DFT results

- B₄CO₄ (I-4, tetragonal), (1 1 0) facet, 8.1 Å film: PBEsol ionization potential (IP) 6.94 eV
- ordered SnTe₀.₂₅S₁.₇₅ (P3m1, trigonal), isolated sheet, 1 layer: HSE06+D3 (remark: doubtful) ionization potential (IP) 6.75 eV
- Sr₂HfS₄ (strontium hafnium sulfide) (Pbam, orthorhombic), (1 0 0) facet, 7.3 Å film: optPBE-vdW ionization potential (IP) 5.01 eV
- Cs₂N₃Br (P4/mbm, tetragonal), (1 0 0) facet, 12.5 Å film: r2SCAN ionization potential (IP) 5.21 eV